Computed values

We ran r²SCAN+rVV10 on Cu2SiSe3(010) (Cc) deposited on BaMg2As2(0001) (P-3m1) and found that its work of separation is 0.75 J/m2, its d_min (film–substrate) is 2.35 Å and its interface dipole potential step ΔV is 1.28 eV.

We ran r²SCAN+rVV10 on Fm-3m CoO(100) on P-4m2 InGaAs2(001) [zincblende (100)] and found that its work of separation is 1.03 J/m2, its d_min (film–substrate) is 1.95 Å and its interface dipole potential step ΔV is -0.97 eV.

When ScSb(100) (Fm-3m) deposited on MnS(100) (Fm-3m) is calculated with r²SCAN+rVV10, the d_min (film–substrate) is 2.73 Å and the interface dipole potential step ΔV is 0.30 eV.

We ran r²SCAN+rVV10 on CdTe(110) (F-43m) deposited on Pr2O2S(01-11) (P-3m1) and found that its work of separation is 0.36 J/m2, its d_min (film–substrate) is 2.27 Å and its interface dipole potential step ΔV is 0.88 eV.

We ran r²SCAN+rVV10 on Fm-3m NiSi2(110) on F-43m BP(110) and found that its d_min (film–substrate) is 2.02 Å and its interface dipole potential step ΔV is -0.48 eV.

We ran r²SCAN+rVV10 on Th(100) (Fm-3m) deposited on BaHI(001) (P4/nmm) and found that its d_min (film–substrate) is 3.26 Å and its interface dipole potential step ΔV is 0.47 eV.

When Fdd2 PtF4(010) on P-1 CaGe2O5(010) is calculated with r²SCAN+rVV10 with HSE06 band edges, the VBM of PtF4 relative to CaGe2O5 is -0.33 eV and the CBM of PtF4 relative to CaGe2O5 is -1.70 eV.

We ran r²SCAN with hybrid band edges on an amorphous La0.8Al0.2O1.5/InGaAs2 stack (remark: a learned potential made the glass; this method failed its lab check) and found that its electron barrier height is 2.986 eV and its hole barrier height is 1.981 eV.

We ran r²SCAN+rVV10 on HfS2(0001) (P-3m1) deposited on MgTi2O5(001) (Cmcm) and found that its work of separation is 0.29 J/m2, its d_min (film–substrate) is 2.92 Å and its interface dipole potential step ΔV is 0.00 eV.

We ran r²SCAN+rVV10 on P4/mmm NbRu(101) on Pm-3m SrTiO3(110) and found that its d_min (film–substrate) is 1.91 Å and its interface dipole potential step ΔV is 0.39 eV.

When RuAs2(010) (Pnnm) covered by InGaP2(100) (P-4m2) [zincblende (110)] is calculated with r²SCAN+rVV10 with HSE06 band edges, the VBM of InGaP2 relative to RuAs2 is 0.44 eV and the CBM of InGaP2 relative to RuAs2 is 1.23 eV.

We ran r²SCAN+rVV10 on SnSb2Te4(0001) (R-3m) deposited on GeSb2Te4(0001) (R-3m) and found that its work of separation is 0.34 J/m2, its d_min (film–substrate) is 3.89 Å and its interface dipole potential step ΔV is -0.01 eV.